Computed values

| Compound | Space group | experiment | Method | Result |
|---|---|---|---|---|
| wurtzite GaN | No. 186 | electronic permittivity 5.4 (wurtzite), refractive index 2.33 (hexagonal, at 1240 nm, at 1 eV) | DFT-LDA | mean electronic relative permittivity 5.806; long-wavelength refractive index (mean over directions) 2.410; birefringence (extraordinary less ordinary index) 0.039 |
| ZnTe | No. 136 | ZnTe (cubic, F-43m): electronic permittivity 7.3 (300 K); ZnTe (cubic, point group -43m, F-43m): refractive index 3.06 (single crystal, at 589 nm) | PBEsol+U | mean electronic relative permittivity 8.082; long-wavelength refractive index (mean over directions) 2.843 |